Calculated properties

Experimentally, AlAs (F-43m) has a longitudinal speed of sound of 5.7 km/s (approximate, derived from GaAs/AlAs superlattice line frequencies with elastic model, along growth axis, Raman folded acoustic phonons). Experimentally, AlAs (sphalerite, F-43m) has a Debye temperature of 400 K. When rock salt aluminum arsenide [#225] is calculated with GFN1-xTB (tight binding), the vL (polycrystal) is 5.254 km s⁻¹, the speed of sound (shear waves, polycrystal) is 2.703 km s⁻¹ and the elastic Debye temperature θD is 353.6 K. When Al4P3As [Cm] is calculated with SevenNet-0 (machine-learned potential), the mean atomic volume is 21.5 Å^3/atom.